DFT results

Calculations on MoOCl4 adsorbed on a full inhibitor layer of bis(dimethylamino)dimethylsilane (bound by SiMe2(NMe2)2 + H* → SiC4H12N* + C2H7N; 2.1 per nm²) on amorphous SiO2 with 4.1 OH/nm² (1.45 nm² cell) with r2SCAN+rVV10 (remark: not checked against measurements; one patch of a glass that a learned potential made; the adsorbed precursor is ionized, so this holds only at about one per cell; the slab has a lower form) yield a molecular adsorption energy (negative if bound) of -0.87 eV.